Zn_6 on TiN(111):O, with O in all sites of the next N layer, most stable structure that is 3D or stands on the surface; r2SCAN+rVV10 (remark: an idealized termination); shortest Zn-Zn distance within the cluster 2.34 Å; shortest distance to a surface O atom 1.90 Å; net Bader charge on the cluster 2.83 e; net Hirshfeld spin moment on the cluster 0.0 μB; adhesion energy against the free cluster frozen in this shape (positive if bound) 5.10 eV
cluster of 2 Zn atoms on the clean β-Mo2N(001) surface, most stable structure that is 3D or stands on the surface; GGA-PBEsol; shortest Zn-Zn distance within the cluster 2.52 Å; shortest distance to a surface Mo atom 2.66 Å; net Bader charge on the cluster -0.10 e; net Hirshfeld spin moment on the cluster 0.0 μB; adhesion energy against the free cluster frozen in this shape (positive if bound) 2.19 eV
a 6-atom Zn cluster on monolayer 1T-PtSe2, lowest heaped or upright form; r2SCAN+rVV10; shortest Zn-Zn distance within the cluster 2.45 Å; shortest distance to a surface Se atom 2.64 Å; net Bader charge on the cluster 1.53 e; net Hirshfeld spin moment on the cluster 0.0 μB; adhesion energy against the free cluster frozen in this shape (positive if bound) 2.86 eV
a 3-atom Zn cluster on bare cubic TaN(100), distorted, lowest heaped or upright form; GGA-PBEsol (remark: a soft, vacancy-free slab, unlike the real crystal); shortest Zn-Zn distance within the cluster 2.57 Å; shortest distance to a surface N atom 2.69 Å; net Bader charge on the cluster -0.21 e; net Hirshfeld spin moment on the cluster 0.0 μB; adhesion energy against the free cluster frozen in this shape (positive if bound) 1.87 eV